Formula & Space group & Method & Remark & E_f [eV per atom] & experiment \\
\hline
AgCu2Ga & No. 187 & RPA@r²SCAN & - & 0.01 & - \\
In3GaSe2S2 & No. 8 & r²SCAN+rVV10 & doubtful: it includes the strain energy of another functional's geometry & -0.66 & - \\
HfAgSn & P63mc & r²SCAN+SOC & - & -0.14 & - \\
In5SnBi3Te & No. 1 & r2SCAN & - & -0.14 & - \\
TiAl & No. 62 & PBEsol & - & -0.39 & TiAl (P4/mmm): formation enthalpy -17.4 kcal/mol (298 K) \\
Na3TaSe3S & Cm & r²SCAN+D3(BJ) & - & -1.17 & - \\
Cu2ZnAsS4 & No. 121 & r2SCAN & - & -0.38 & - \\
CaTl2I4 & No. 12 & PBEsol & - & -1.18 & - \\
PdAl4Si & No. 141 & LAK & doubtful: it includes the strain energy of another functional's geometry & -0.23 & - \\
IrZn2Ge & No. 194 & OFR2 & - & -0.24 & - \\
LiAg2Cu2 & No. 63 & r²SCAN+SOC & doubtful: it includes the strain energy of another functional's geometry & -0.03 & - \\
Ti3Ag4 & No. 139 & AM05 & doubtful: it includes the strain energy of another functional's geometry & -0.02 & - \\
MgInF6 & No. 225 & HSE06 & - & -2.42 & - \\
Sc4Se3O4 & No. 38 & r²SCAN+D3(BJ)-ATM & - & -2.94 & - \\
CaPdBr5 & No. 15 & PBEsol & - & -1.17 & - \\
AcAg2BSeS3 & No. 1 & SevenNet-0 (machine-learned potential) & - & -0.83 & - \\
ScTaAl4 & No. 216 & MS1 & - & -0.33 & - \\
AgLiIn2Se4 & No. 82 & MACE-MPA-0 (machine-learned potential) & - & -0.66 & - \\
Ag2Ga2SeSTe2 & C2 & vdW-DF3-opt2 & - & -0.33 & - \\
MgCdO2 & No. 166 & WC & doubtful: it includes the strain energy of another functional's geometry & -1.87 & - \\
RbKSe6 & No. 12 & PBEsol & - & -0.34 & - \\
HfTiMnRh & No. 99 & MACE-MPA-0 (machine-learned potential) & - & -0.60 & - \\
V6Pd2CuAu & No. 38 & SevenNet-0 (machine-learned potential) & - & -0.17 & - \\
BaVO2H & No. 123 & r2SCAN & - & -2.20 & - \\